Q: What does harmonic transition-state theory on r²SCAN+rVV10//rev-vdW-DF2 give for the reaction Mo(CH2CHCH2)Cp(CO)2* → Mo(CH2CHCH2)Cp(CO)* + CO* on Mo(110) precovered with 1.1 (Cp) per nm² (1.75 nm² cell) (remark: the same calculation in rev-vdW-DF2 missed its lab check on clean surfaces' barriers; it may split as it lands; may be too fast, as any rise to the separated fragments isn't counted)?
A: The log10 kf(200 °C) in s⁻¹ is 9.8, the log10 kf(300 °C) in s⁻¹ is 10.3 and the log10 kf(400 °C) in s⁻¹ is 10.6.